DFT results

Task: estimate the r2SCAN+rVV10 result for an N atom (in C2H6N; bonded to 2 C, and to Ti of the surface; one of 2 alike) of reacted Sn(NMe2)4 (split into C2H6NSn (on Si and Ti), 2 × C2H6N (on Ti) and C2H6N (on Si)) on pristine (001) facet of C54-type TiSi₂ (adsorbed at a surface density of 0.64 × 10¹⁴ per cm²) (remark: the thin slab distorts; the surface is metastable, as it has a lower form; other products may be lower).
Answer: bond distance R(N–C) 1.46 Å, N–Ti bond length to the surface 2.01 Å and perpendicular height above the outermost heavy atom of the adsorbate-free substrate 2.2 Å

Q: What does r2SCAN+rVV10 give for an N atom (bonded to 3 C, and to Ti of the surface) of intact adsorbed NMe3 on bare (100) face of TiN (adsorbed at a surface density of 0.86 × 10¹⁴ per cm²)?
A: The bond distance R(N–C) is 1.47 Å, the N–Ti bond length to the surface is 2.45 Å and the perpendicular height above the outermost heavy atom of the adsorbate-free substrate is 2.4 Å.

Task: estimate the r2SCAN+rVV10 result for an N atom (in C8H25HfN4; bonded to 2 C and Hf; accepting an H bond from O; one of 2 alike) of reacted Hf(NMe2)4 (turned into C8H25HfN4 (with H from the slab, on O)) on 4H-SiC(0001), with one OH on each top Si atom (coverage 1.02 per nm²) (remark: an idealized termination; other products may be lower).
Answer: bond distance R(N–C) 1.46 Å, bond distance R(N–Hf) 2.08 Å, H···acceptor distance of the hydrogen bond accepted from O 1.93 Å and perpendicular height above the outermost heavy atom of the adsorbate-free substrate 2.4 Å

Q: What does r2SCAN+rVV10 give for an N atom (in C4H12N2Ti; bonded to 2 C and Ti) of the adsorbed product of the step Ti(NMe2)3* → Ti(NMe2)2* + NMe2* (earlier: Ti(NMe2)4 dissociates at its bond to NMe2) on clean Ru(0001) surface (adsorbed at a surface density of 0.99 × 10¹⁴ per cm²) (remark: the product may have lower forms)?
A: The bond distance R(N–C) is 1.44 Å, the bond distance R(N–Ti) is 1.94 Å and the perpendicular height above the outermost heavy atom of the adsorbate-free substrate is 3.8 Å.

Q: What does r2SCAN+rVV10 give for an N atom (bonded to 2 C and Si, and to W of the surface; one of 2 alike) of intact adsorbed SiMe2(NMe2)2 on clean W(110) surface (adsorbed at a surface density of 0.88 × 10¹⁴ per cm²) (remark: at best metastable, as a reacted form is lower)?
A: The bond distance R(N–C) is 1.49 Å, the bond distance R(N–Si) is 1.81 Å, the N–W bond length to the surface is 2.39 Å and the perpendicular height above the outermost heavy atom of the adsorbate-free substrate is 2.5 Å.

Q: What does r2SCAN+rVV10 give for an N atom (in C6H18N3Si; bonded to 2 C and Si, and to Si of the surface) of reacted SiH(NMe2)3 (split into C6H18N3Si (on Si) and H (on Ni)) on clean NiSi(010) slab (Miller indices referred to the Pnma cell with b shortest) (adsorbed at a surface density of 0.89 × 10¹⁴ per cm²) (remark: the thin slab distorts; the surface is metastable, as it has a lower form; other products may be lower)?
A: The bond distance R(N–C) is 1.49 Å, the bond distance R(N–Si) is 1.91 Å, the N–Si bond length to the surface is 1.97 Å and the perpendicular height above the outermost heavy atom of the adsorbate-free substrate is 2.0 Å.

Task: estimate the r2SCAN+rVV10 result for an N atom (in a molecule with no bond to the surface; bonded to 2 C and Zr; one of 4 alike) of intact adsorbed Zr(NEtMe)4 on a-SiO₂ with CH₃ bonded to surface Si at 4.1 groups/nm² (adsorbed at a surface density of 0.69 × 10¹⁴ per cm²) (remark: one small patch, and a learned potential made the glass).
Answer: bond distance R(N–C) 1.45 Å, bond distance R(N–Zr) 2.07 Å and perpendicular height above the outermost heavy atom of the adsorbate-free substrate 0.4 Å

Task: estimate the r2SCAN+rVV10 result for an N atom (in C6H18HfN3; bonded to 2 C and Hf; one of 3 alike) of the adsorbed product of the step O-H* + Hf(NMe2)4 → O-Hf(NMe2)3* + HNMe2 on AlN(10-10), with one OH on each top Al and one H on each top N (coverage 1.08 per nm²) (remark: the surface is metastable, as it has a lower form; the product may have lower forms).
Answer: bond distance R(N–C) 1.45 Å, bond distance R(N–Hf) 2.08 Å and perpendicular height above the outermost heavy atom of the adsorbate-free substrate 1.9 Å

Q: What does r2SCAN+rVV10 give for an N atom (in C12H33HfN4; bonded to 2 C and Hf; one of 3 alike) of reacted Hf(NEtMe)4 (turned into C12H33HfN4 (with H from the slab, on O)) on amorphous Al2O3 with 7.2 OH per nm² (coverage 0.45 per nm²) (remark: one small patch, and a learned potential made the glass; the surface is metastable, as it has a lower form; other products may be lower)?
A: The bond distance R(N–C) is 1.45 Å, the bond distance R(N–Hf) is 2.04 Å and the perpendicular height above the outermost heavy atom of the adsorbate-free substrate is 2.0 Å.

Q: What does r2SCAN+rVV10 give for an N atom (in C2H6N; bonded to 2 C, and to Ti of the surface) of the adsorbed product of the step Hf(NMe2)4 → Hf(NMe2)3* + NMe2* on bare r-TiO₂(110) (rutile phase) (adsorbed at a surface density of 0.87 × 10¹⁴ per cm²) (remark: the product may have lower forms)?
A: The bond distance R(N–C) is 1.45 Å, the N–Ti bond length to the surface is 1.89 Å and the perpendicular height above the outermost heavy atom of the adsorbate-free substrate is 0.9 Å.

Task: estimate the r2SCAN+rVV10 result for an N atom (bonded to 2 C and Hf, and to Si of the surface; one of 3 alike) of intact adsorbed Hf(NMe2)4 on beta-Si₃N₄ (0001) (clean surface) (adsorbed at a surface density of 0.67 × 10¹⁴ per cm²) (remark: the surface is metastable, as it has a lower form; partly dissociated, with a bond stretched by over 18%).
Answer: bond distance R(N–C) 1.49 Å, bond distance R(N–Hf) 2.48 Å, N–Si bond length to the surface 1.80 Å and perpendicular height above the outermost heavy atom of the adsorbate-free substrate 1.4 Å

Q: What does r2SCAN+rVV10 give for an N atom (bonded to 2 C and Ta; one of 2 alike) of intact adsorbed Ta(NMe2)5 on amorphous InGaZnO₄ with a surface OH density of 6.9 nm⁻² (adsorbed at a surface density of 0.86 × 10¹⁴ per cm²) (remark: one small patch, and a learned potential made the glass; the surface is metastable, as it has a lower form; at best metastable, as a reacted form is lower)?
A: The bond distance R(N–C) is 1.45 Å, the bond distance R(N–Ta) is 2.03 Å and the perpendicular height above the outermost heavy atom of the adsorbate-free substrate is 1.1 Å.

Task: estimate the r2SCAN+rVV10 result for an N atom (in C6H18N3Sn; bonded to 2 C and Sn, and to Zn of the surface; one of 2 alike) of the adsorbed product of the step O-H* + Sn(NMe2)4 → O-Sn(NMe2)3* + HNMe2 on hydroxylated wurtzite ZnO(0001) with a bridging OH density of 5.6 × 10¹⁴ cm⁻² (adsorbed at a surface density of 0.92 × 10¹⁴ per cm²) (remark: the slab has an unscreened polarization field; the product may have lower forms).
Answer: bond distance R(N–C) 1.47 Å, bond distance R(N–Sn) 2.24 Å, N–Zn bond length to the surface 2.28 Å and perpendicular height above the outermost heavy atom of the adsorbate-free substrate 1.3 Å

Task: estimate the r2SCAN+rVV10 result for an N atom (bonded to 2 C and Ga; one of 3 alike) of gaseous tris(diethylamido)gallium (Ga(NEt2)3) (free molecule).
Answer: bond distance R(N–C) 1.45 Å and bond distance R(N–Ga) 1.83 Å

Q: What does r2SCAN+rVV10 give for an N atom (bonded to 2 C and Hf, and to Ir of the surface; one of 2 alike) of intact adsorbed Hf(NMe2)4 on clean Ir(111) surface (adsorbed at a surface density of 0.98 × 10¹⁴ per cm²)?
A: The bond distance R(N–C) is 1.47 Å, the bond distance R(N–Hf) is 2.34 Å, the N–Ir bond length to the surface is 2.12 Å and the perpendicular height above the outermost heavy atom of the adsorbate-free substrate is 2.3 Å.

Task: estimate the r2SCAN+rVV10 result for an N atom (in C6H16NSi; bonded to 2 C and Si) of reacted SiH3(NiPr2) (split into C6H16NSi (on Mo) and H (on Mo)) on clean Mo(110) surface (adsorbed at a surface density of 0.89 × 10¹⁴ per cm²) (remark: other products may be lower).
Answer: bond distance R(N–C) 1.47 Å, bond distance R(N–Si) 1.70 Å and perpendicular height above the outermost heavy atom of the adsorbate-free substrate 3.5 Å

Task: estimate the r2SCAN+rVV10 result for an N atom (in C2H6N; bonded to 2 C, and to Ga of the surface) of the adsorbed product of the step SiMe3(NMe2) → SiMe3* + NMe2* on bare (10-10) face of GaN (adsorbed at a surface density of 1.01 × 10¹⁴ per cm²) (remark: the product may have lower forms).
Answer: bond distance R(N–C) 1.45 Å, N–Ga bond length to the surface 1.87 Å and perpendicular height above the outermost heavy atom of the adsorbate-free substrate 1.9 Å

Q: What does r2SCAN+rVV10 give for an N atom (bonded to 2 C and Ta, and to Ru of the surface; one of 2 alike) of intact adsorbed Ta(NMe2)5 on bare (110) face of RuAl (adsorbed at a surface density of 1.00 × 10¹⁴ per cm²) (remark: at best metastable, as a reacted form is lower)?
A: The bond distance R(N–C) is 1.47 Å, the bond distance R(N–Ta) is 2.24 Å, the N–Ru bond length to the surface is 2.19 Å and the perpendicular height above the outermost heavy atom of the adsorbate-free substrate is 2.4 Å.

Task: estimate the r2SCAN+rVV10 result for an N atom (in C6H17HfN2; bonded to 2 C and Hf) of the adsorbed product of the step O-Hf(NEtMe)3* → O-HfH(NEtMe)2* + MeN=CHMe (earlier: Hf(NEtMe)4 binds at O-H and loses NEtMe as HNEtMe) on hydroxylated monoclinic HfO2(-111), with 2.3 terminal OH and 2.3 bridging OH per nm² (coverage 0.76 per nm²) (remark: the product may have lower forms).
Answer: bond distance R(N–C) 1.45 Å, bond distance R(N–Hf) 2.06 Å and perpendicular height above the outermost heavy atom of the adsorbate-free substrate 2.7 Å

Task: estimate the r2SCAN+rVV10 result for an N atom (bonded to 2 C and Si, and to Si of the surface) of intact adsorbed SiMe3(NMe2) on clean Si(100)-p(2×2) with buckled dimers (adsorbed at a surface density of 0.85 × 10¹⁴ per cm²).
Answer: bond distance R(N–C) 1.50 Å, bond distance R(N–Si) 1.86 Å, N–Si bond length to the surface 1.98 Å and perpendicular height above the outermost heavy atom of the adsorbate-free substrate 1.6 Å

Q: What does r2SCAN+rVV10 give for an N atom (bonded to 2 C and Ta, and to Si of the surface) of intact adsorbed Ta(NMe2)5 on bare CoSi2(111), ending in a Si-Co-Si trilayer (coverage 0.91 per nm²) (remark: at best metastable, as a reacted form is lower)?
A: The bond distance R(N–C) is 1.49 Å, the bond distance R(N–Ta) is 2.37 Å, the N–Si bond length to the surface is 1.95 Å and the perpendicular height above the outermost heavy atom of the adsorbate-free substrate is 2.2 Å.

Q: What does r2SCAN+rVV10 give for an N atom (bonded to 2 C and Ta; one of 3 alike) of gaseous (tert-butylimido)tris(dimethylamido)tantalum (Ta(NtBu)(NMe2)3) (free molecule)?
A: The bond distance R(N–C) is 1.45 Å and the bond distance R(N–Ta) is 2.00 Å.